{"formula": "ruthenium (0001) bearing a complete H adlayer in the fcc positions", "case": "C atom (in C11H24N3Zr, which has no bond to the surface; bonded to 3 H and N; C-N 1.45 Å; one of 5 alike) of reacted ZrCp(NMe2)3 (turned into C11H24N3Zr (with H from the slab, with no bond to the surface)), coverage = 0.99/nm2", "xc": "r2SCAN ΔSCF on r2SCAN+rVV10 geometries", "remark": "its lab check passed, but had no case like this; other products may be lower; the hole is probably overscreened in this small cell; a charge-transfer final state, so the main line may lie higher", "core-level C 1s binding energy (from the Fermi level, calibrated to one measured line) [eV]": 286.65}
{"formula": "gaseous SiH(OH2)", "case": "name: aquahydridosilicon", "xc": "ωB97M-V//ωB97X-D3(BJ)", "remark": "not checked against measurements", "adiabatic electron affinity (the anion is in loosely held pieces) [eV]": 0.97}